{"formula": "Cd2Hg2S3Se", "sg": "P3m1", "case": "(11-20) biaxial strain, ε = -0.5%", "xc": "Stillinger-Weber (force field)", "volume [Å³ per atom]": 25.5}